First-principles data

compound & space group & theory & a-axis lattice constant [angstrom] & unit-cell parameter c [angstrom] & experiment \\
\hline
tetragonal Al2Os & I4/mmm & HSEsol & 3.135 & 8.263 & a = 3.162, c = 8.302 Å (MoSi2 type) \\